Calculated properties

- Nb4H3Se2S6 (P63/mmc), start: r²SCAN: G0W0 from r2SCAN quasiparticle weight Z at the Fermi level by G0W0 from r2SCAN 0.682, narrowing of the bands at the Fermi level by G0W0 from r2SCAN -20 %, occupied bandwidth by G0W0 from r2SCAN 5.78 eV
- NbWSe4 (P-6m2), start: r²SCAN: G0W0 from r2SCAN quasiparticle weight Z at the Fermi level by G0W0 from r2SCAN 0.66, narrowing of the bands at the Fermi level by G0W0 from r2SCAN -1 %, occupied bandwidth by G0W0 from r2SCAN 6.57 eV